First-principles data

LiCdGa2 [No. 10], neutral Ga vacancy defect (site 2 of 2), 24-atom cell, μi = μi(pure element)
functional: MACE-MPA-0 (machine-learned potential)
defect formation energy: 0.36 eV

ordered Hf0.5Zr0.5O2 [No. 88], neutral O self-interstitial, 24-atom cell, μi = μi(pure element)
functional: PBE
defect formation energy: 1.96 eV

TiSn3S8 [No. 166], neutral Sn self-interstitial, 24-atom cell, μi = μi(pure element)
functional: PET-OMat-S (machine-learned potential)
defect formation energy: -0.60 eV

Zr3Hg [No. 223], neutral N at an interstitial site, in the mercury-rich limit, using a cell of 32 atoms
functional: PBE
remark: doubtful: it includes the strain energy of another functional's geometry
defect formation energy: -1.67 eV

Cu3NbSe2S2 [No. 35], neutral Cu vacancy defect (site 2 of 2), 32-atom cell, μi = μi(pure element)
functional: PET-OMat-S (machine-learned potential)
defect formation energy: 0.68 eV

Ni3S4 [No. 141], neutral Ni antisite on the S site, in the nickel-rich limit, using a cell of 28 atoms
functional: PBEsol
defect formation energy: 1.36 eV

ordered AlP0.5As0.5 [No. 160], neutral P vacancy defect, in-plane biaxial strain of +1.2%, (0001) orientation (pseudocubic {111}), 28-atom simulation cell, elemental phases as reference
functional: LDA
remark: doubtful: it includes the strain energy of another functional's geometry
defect formation energy: 4.53 eV

ordered In0.5Al0.5As0.5Sb0.5 [No. 156], neutral Sb vacancy defect, 36-atom cell, μi = μi(pure element)
functional: PBE
remark: doubtful: it includes the strain energy of another functional's geometry
defect formation energy: 2.79 eV

BiSb3Se3Te3 [P1], neutral Se vacancy (next to 2 Bi and 4 Sb), 30-atom cell, from the pure elements
functional: PBE+D3
remark: doubtful: it includes the strain energy of another functional's geometry
defect formation energy: 1.94 eV

ordered InGa0.5Al0.5O3 [No. 187], neutral O vacancy defect (next to 3 Al), 30-atom cell, μi = μi(pure element)
functional: PBE
remark: doubtful: it includes the strain energy of another functional's geometry
defect formation energy: 6.09 eV

Ca2NBr [No. 166], neutral N vacancy defect, +2.25% biaxial strain in the (0001) plane of the ordered structure, 28-atom supercell, referenced to the pure elements
functional: LDA
remark: doubtful: it includes the strain energy of another functional's geometry
defect formation energy: 4.52 eV

CsCl-type RuSi, neutral Si antisite on the Ru site, in the silicon-rich limit, using a cell of 32 atoms
functional: MACE-MPA-0 (machine-learned potential)
defect formation energy: 2.59 eV

ordered GaSe0.875S0.125 [No. 156], neutral Se vacancy defect (site 4 of 7), 48-atom cell, μi = μi(pure element)
functional: PBE+D3
remark: doubtful: it includes the strain energy of another functional's geometry
defect formation energy: 2.70 eV

ordered Mg0.5Zn0.5Al2O4 [No. 8], neutral O vacancy defect (site 1 of 8), 28-atom cell, μi = μi(pure element)
functional: PBEsol
remark: doubtful: it includes the strain energy of another functional's geometry
defect formation energy: 6.28 eV

L10 NiFe, neutral C at an interstitial site, -4.5% biaxial (001) strain, 32-atom supercell, Fe-rich conditions
functional: SevenNet-l3i5 (machine-learned potential)
defect formation energy: 1.01 eV

MgInAlO4 [Imma], neutral Al-on-In antisite, 28-atom cell, from the pure elements
functional: MACE-MPA-0+D3(BJ) (machine-learned potential)
defect formation energy: -3.89 eV

BeZnO2 [No. 122], neutral Zn vacancy defect, 32-atom cell, μi = μi(pure element)
functional: LDA
remark: doubtful: it includes the strain energy of another functional's geometry
defect formation energy: 5.54 eV

TiCoNiSi6 [No. 156], neutral Co antisite on the Ni site, 36-atom cell, μi = μi(pure element)
functional: rSCAN
remark: doubtful: it includes the strain energy of another functional's geometry
defect formation energy: -0.18 eV

TiW [No. 65], neutral W vacancy defect, in the tungsten-rich limit, using a cell of 32 atoms
functional: PBE
defect formation energy: 3.20 eV

alpha-KHF2, neutral H self-interstitial, 32-atom cell, μi = μi(pure element)
functional: AM05
remark: doubtful: it includes the strain energy of another functional's geometry
defect formation energy: 4.36 eV

ordered Ge1.5Si1.5N4 [No. 146], neutral Ge self-interstitial, 28-atom cell, μi = μi(pure element)
functional: PW91
remark: doubtful: it includes the strain energy of another functional's geometry
defect formation energy: 8.90 eV

HfTaC2 [No. 166], neutral Hf antisite on the Ta site, 28-atom cell, μi = μi(pure element)
functional: PBEsol
defect formation energy: -0.65 eV

LaYAl2O6 [No. 44], neutral Y antisite on the La site, 60-atom cell, μi = μi(pure element)
functional: MACE-MPA-0 (machine-learned potential)
defect formation energy: 0.21 eV

MgO [Fm-3m], neutral Li interstitial, 54-atom cell, O-rich
functional: PBEsol+D3(BJ)
remark: doubtful: it includes the strain energy of another functional's geometry
defect formation energy: 5.39 eV